gas-phase dissociation GaMe(iBu) → GaMe + iBu by ωB97M-V//ωB97X-D3(BJ) (remark: not checked against measurements) -> bond dissociation energy at 0 K 1.23 eV
loss of CO from W(CO)3(NH3) to give W(CO)2(NH3) in the gas phase by ωB97M-V//ωB97X-D3(BJ) (remark: not checked against measurements; far from the other functionals) -> bond dissociation energy at 0 K 2.70 eV
gas-phase dissociation Ag(MeCp) → Ag + MeCp by PBE0-D3(BJ)//ωB97X-D3(BJ) (remark: not checked against measurements) -> bond dissociation energy at 0 K 1.33 eV
gas-phase dissociation NiCp(allyl) → Ni(allyl) + Cp by B2GP-PLYP-D3(BJ)//ωB97X-D3(BJ) (remark: not checked against measurements) -> bond dissociation energy at 0 K 4.33 eV
Zn–F bond in gas-phase ZnF by PBE0-D3(BJ)//ωB97X-D3(BJ) (remark: not checked against measurements) -> bond dissociation energy at 0 K 2.90 eV
the gas-phase dissociation Ir(thd) → Ir + thd, thd: 2,2,6,6-tetramethyl-3,5-heptanedionato by ωB97M-V//ωB97X-D3(BJ) (remark: not checked against measurements; includes a large, rough spin-orbit shift) -> bond dissociation energy at 0 K 3.20 eV
gas-phase dissociation GeH3(SiMe3) → GeH3 + SiMe3 by CCSD(T)//ωB97X-D3(BJ) (remark: not checked against measurements) -> bond dissociation energy at 0 K 3.26 eV
reaction Sn(OH)(g) → Sn(g) + OH(g) by B2GP-PLYP-D3(BJ)//ωB97X-D3(BJ) (remark: not checked against measurements; an atom's spin-orbit lowering may be too small) -> bond dissociation energy at 0 K 3.73 eV
cleavage of the MoCl2–Cl bond in gas-phase MoCl3 by CCSD(T)//ωB97X-D3(BJ) (remark: not checked against measurements) -> bond dissociation energy at 0 K 3.93 eV
cleavage of the Si(NH2)–Cl bond in gas-phase SiCl(NH2) by r2SCAN-D4//ωB97X-D3(BJ) (remark: not checked against measurements) -> bond dissociation energy at 0 K 4.47 eV
cleavage of the MnF2–O bond in gas-phase MnOF2 by CCSD(T)//ωB97X-D3(BJ) (remark: not checked against measurements; some of this molecule's thresholds have a large triples correction; spin-contaminated) -> bond dissociation energy at 0 K 2.63 eV
cleavage of the CI2–Cl bond in gas-phase CClI2 by ωB97M-V//ωB97X-D3(BJ) (remark: not checked against measurements) -> bond dissociation energy at 0 K 3.18 eV
gas-phase dissociation GeMe3Et → GeMe2Et + CH3 by r2SCAN-D4//ωB97X-D3(BJ) (remark: not checked against measurements) -> bond dissociation energy at 0 K 3.16 eV
gas-phase dissociation GaMe2(SH) → GaMe2 + SH by B2GP-PLYP-D3(BJ)//ωB97X-D3(BJ) (remark: not checked against measurements) -> bond dissociation energy at 0 K 3.81 eV
gas-phase dissociation ZnCl(NEtMe) → Zn(NEtMe) + Cl by r2SCAN-D4//ωB97X-D3(BJ) (remark: not checked against measurements) -> bond dissociation energy at 0 K 4.59 eV
gas-phase dissociation AlMe3 → AlMe2 + CH3 by B2GP-PLYP-D3(BJ)//ωB97X-D3(BJ) (remark: not checked against measurements) -> bond dissociation energy at 0 K 3.44 eV